DFT-HSE06 run on Na2H2ClF3 [Pm], +3% biaxial strain in the (001) plane finished: calculated direct gap E_g,dir = 6.258 eV, strain energy per atom = 2.954 meV/atom, average in-plane stress (σ_xx + σ_yy)/2 (tensile > 0) = 1.015 GPa
DFT-PBEsol run on Zn4S2SeTe [#160] (remark: without LO-TO splitting) finished: highest optical phonon frequency at Γ = 258 1/cm
rSCAN run on BaPdGeSi2 [#107] finished: V/N = 20.6 Å^3/atom
DFT-HSE06 run on BaSnTe [#187] finished: calculated bandgap = 0.00 eV
vdW-DF-C09 run on FeRhPt4 [#38] (remark: doubtful: it includes the strain energy of another functional's geometry) finished: E_f = -0.07 eV atom⁻¹
DFT-r2SCAN run on Na3LiSr2O4 [#8] finished: lowest zone-centre optic mode frequency (negative when imaginary) = 98.65 1/cm, ε_∞ (isotropic average) = 3.111, n_∞ (orientational average) = 1.764
SevenNet-0 (machine-learned potential) run on CsLi2Bi [#59] finished: bulk modulus K = 12 GPa
DFT-r2SCAN run on BaAgGa3 [#119] finished: V/N = 22.8 Å^3/atom
DFT (LDA) run on CdZn5S4Se2 [P3m1] finished: V/N = 20.6 Å^3/atom
DFT-r2SCAN run on Sc2RhNi [P4/mmm] finished: V/N = 16.1 Å^3/atom
SCAN+rVV10 run on PbCl4 [#121] finished: calculated bandgap = 1.90 eV
DFT-r2SCAN run on RuB2 [Pmmn] finished: longest B bond length in the first coordination shell = 1.882 Å
PET-OMat-S (machine-learned potential) run on CaLaAuNi [#38] finished: lowest zone-centre optic mode frequency (negative when imaginary) = 80.31 1/cm
DFT-r2SCAN run on Na2ZrSe3 [#12] finished: ε_∞ (isotropic average) = 6.521, n_∞ (orientational average) = 2.554
MACE-MPA-0 (machine-learned potential) run on Ba2SrCa7Mg2 [#107] finished: G_H = 8.54 GPa, aggregate Young's modulus Y (VRH) = 21.80 GPa, ω_max(Γ) of the simulation cell = 170.3 1/cm, enthalpy of mixing ΔH_mix from the P4/mmm end members BaCa4Mg and BaSr4Mg = 5.576 meV/atom, Poisson's ratio (Voigt–Reuss–Hill average) = 0.277, longitudinal acoustic velocity (polycrystalline average) = 3.512 km/s
MACE-MPA-0 (machine-learned potential) run on Na2ZnSiSe2S2 [C2] finished: G_H = 13.25 GPa, aggregate Young's modulus Y (VRH) = 34.51 GPa, Poisson's ratio (Voigt–Reuss–Hill average) = 0.302, longitudinal acoustic velocity (polycrystalline average) = 3.854 km/s, S-wave velocity of the polycrystalline material = 2.053 km/s, elastic Debye temperature θ_D = 237.2 K